First-principles data

BiY6P2Se3 in C2/m was studied in r2SCAN+rVV10, where its plasma frequency equals 3.09 eV, its rms Fermi velocity equals 5.38 ×10⁵ m/s, its resistivity times mean free path equals 29.7 ×10⁻¹⁶ Ω m², its lowest plasma frequency equals 2.39 eV, its highest plasma frequency equals 3.58 eV and its resistivity times mean free path along best axis equals 22.9 ×10⁻¹⁶ Ω m².